DFT results

clean Cu(111), reaction [C6H12BO2]* + HfCl4 → Cl* + [C6H12BO2]HfCl3* at a full inhibitor layer of pinacolborane (bound by HBpin → BC6H12O2* + ½ H2; 2.7 per nm²), 1.48 nm² cell, gas at 10 Pa by transition-state theory on rev-vdW-DF2//r2SCAN+rVV10 (remark: not checked against measurements; from a constrained structure, not a true saddle; the product can fall back, so it assumes a further step that takes 1 s; the top may be a constrained point on the way into the layer; with estimated vibrations) => log10 of the net turnover frequency in s⁻¹ at 150 °C, neglecting competing reactions -21.2, log10 of the net turnover frequency in s⁻¹ at 250 °C, neglecting competing reactions -19.6, log10 of the net turnover frequency in s⁻¹ at 350 °C, neglecting competing reactions -18.5
bare TiN(100), reaction C2H5S2* → C2H4S + S* + H* at a full inhibitor layer of 1,2-ethanedithiol (bound by ethanedithiol → C2H5S2* + ½ H2; 3.4 per nm²), 1.78 nm² cell by r2SCAN+rVV10 (remark: this method missed its lab check on layers' densities and losses) => activation energy 2.34 eV, heat of reaction at the DFT energy level (ΔE), to adsorbed products 1.61 eV, reaction energy after desorption of the gaseous product 2.65 eV, ΔE_des (gaseous product) 1.04 eV
aminated (001) surface of monoclinic HfO₂ with bridging NH₂ and OH densities of 3.8 and 3.8 nm⁻², respectively, reaction N-H* + MoO2Cl2 → N-MoO2Cl* + HCl at a full inhibitor layer of aniline (bound by aniline + NH2* → C6H6N* + NH3; 3.8 per nm²), less one molecule per cell,, 1.06 nm² cell, gas at 10 Pa by transition-state theory on r2SCAN+rVV10 (remark: not checked against measurements; the slab has a lower form; with estimated vibrations) => −k_B d ln k_des/d(1/T) of the gaseous product at 400 °C 0.61 eV, log10 of the pre-exponential of the product desorption step in s⁻¹ at 400 °C 15.5, log10 of the first-order rate constant for desorption of the gaseous product in s⁻¹ at 400 °C 10.9
a-SiO₂ (4.1 OH/nm²), H2O adsorbed on a full inhibitor layer of octylphosphonic acid (bound by OctPO3H2 + OH* → PC8H18O3* + H2O; 4.1 per nm²), 1.45 nm² cell by transition-state theory on ωB97M-V//r2SCAN+rVV10 (remark: r2SCAN+rVV10 missed its lab check on layers' densities and losses; one patch of a glass that a learned potential made; the reference surface relaxed to a lower form; the slab has a lower form) => Arrhenius activation energy of molecular desorption at 250 °C 0.78 eV, log10 of the molecular desorption rate constant in s⁻¹ at 150 °C 8.1, log10 of the molecular desorption rate constant in s⁻¹ at 250 °C 9.9, log10 of the molecular desorption rate constant in s⁻¹ at 350 °C 11.1, log10 of the molecular desorption rate constant in s⁻¹ at 450 °C 12.0
W(110) with a (2×1) array of threefold-coordinated O adatoms at a coverage of 0.5 ML, reaction Hf(NMe2)4 → C8H23HfN4* + H* (by C-H scission, on the surface's metal atoms; Hf(NMe2)4 = tetrakis(dimethylamido)hafnium) at a full inhibitor layer of (dimethylamino)trimethylsilane (bound by SiMe3(NMe2) → SiC3H9* + C2H6N*; 1.2 per nm²), 1.70 nm² cell by r2SCAN+rVV10 => Bader atomic charge of the W atom taking part in the reaction, at the transition state 0.54 e, Bader atomic charge of the C atom taking part in the reaction, at the transition state 0.58 e, Bader atomic charge of the H atom taking part in the reaction, at the transition state -0.35 e
clean Ru(0001), reaction CoCp2 → C10H9Co* + H* (by C-H scission; CoCp2 = bis(cyclopentadienyl)cobalt) at a full inhibitor layer of (dimethylamino)trimethylsilane (bound by SiMe3(NMe2) → SiC5H14N* + ½ H2; 1.9 per nm²), less one molecule per cell,, 1.57 nm² cell, gas at 10 Pa by transition-state theory on rev-vdW-DF2//r2SCAN+rVV10 (remark: not checked against measurements; an unconfirmed saddle; assumes that the H is carried off; with estimated vibrations) => log10 of the net turnover frequency in s⁻¹ at 150 °C, neglecting competing reactions 4.3, log10 of the net turnover frequency in s⁻¹ at 250 °C, neglecting competing reactions 4.2, log10 of the net turnover frequency in s⁻¹ at 350 °C, neglecting competing reactions 4.2
β-Si3N4(0001) with 6.0 OH and 6.0 NH per nm², carrying the product of O-H* + Mo(PhEt)2 → O-Mo(PhEt)(PhEt·H)*, reaction Mo(PhEt)(PhEt·H)* + H2 → MoH(PhEt)(PhEt·H)* + H* (with that H on an atom that held the fragment), 1.50 nm² cell by rev-vdW-DF2//r2SCAN+rVV10 (remark: not checked against measurements; a lower path may exist; the reference surface relaxed to a lower form; the slab has a lower form; the surface rearranged as it relaxed) => activation energy from the adsorbed state 0.88 eV, ΔE‡ relative to the separated reactants 0.80 eV
H-terminated Si₀.₅Ge₀.₅(100)-(2×1) (one H per dimer atom), reaction Ge-H* + PH2(tBu) → Ge-PH2* + isobutane (PH2(tBu) = (tert-butyl)phosphine), 1.22 nm² cell by ωB97M-V//r2SCAN+rVV10 (remark: r2SCAN+rVV10 missed its lab check on barriers; a lower path may exist; a structure isn't fully relaxed; its electronic state is in doubt; one random arrangement of the alloy) => activation energy from the adsorbed state 3.46 eV, ΔE‡ relative to the separated reactants 3.00 eV
amorphous Al2O3 with 7.2 OH per nm², GaCl3 adsorbed on a full inhibitor layer of (dimethylamino)trimethylsilane (bound by SiMe3(NMe2) + H* → SiC3H9* + C2H7N; 2.7 per nm²), less one molecule per cell,, 1.11 nm² cell by transition-state theory on optB88-vdW//r2SCAN+rVV10 (remark: not checked against measurements; one patch of a glass that a learned potential made; the slab has a lower form; with estimated vibrations) => log10 of the molecular desorption rate constant in s⁻¹ at 150 °C -7.1, log10 of the molecular desorption rate constant in s⁻¹ at 250 °C -2.3, log10 of the molecular desorption rate constant in s⁻¹ at 350 °C 1.0
model native oxide of Mo: a-MoO₃, 4.1 OH nm⁻², MoO2Cl2 adsorbed on a full inhibitor layer of pyridine (bound by pyridine → C5H4N* + H*; 2.0 per nm²), 1.46 nm² cell by r2SCAN+rVV10 (remark: not checked against measurements; a structure isn't fully relaxed; its electronic state is in doubt; one patch of a glass that a learned potential made) => non-dissociative adsorption energy (negative if bound) -1.73 eV